Simulation summary

Calculations on the molybdenum cobalt silicide MoCo3Si5 in P3m1, #156 with DFT-LDA (remark: doubtful: it includes the strain energy of another functional's geometry) yield an enthalpy of formation of -0.53 eV/atom.
Calculations on the titanium carbide TiC in P63/mmc, #194 with RPA@r2SCAN yield an enthalpy of formation of -0.47 eV/atom. In experiments on TiC (NaCl type, Fm-3m), the formation enthalpy is -183.8 kJ/mol.